With DFT-r2SCAN, we obtain for ScAsO3 (R3m) a cell volume per atom of 14.6 A^3/atom.
Calculations on Al<sub>7</sub>Co<sub>2</sub>Cu<sub>2</sub> (C2/m, #12) with DFT-PBEsol yield a cell volume per atom of 13.3 A^3/atom.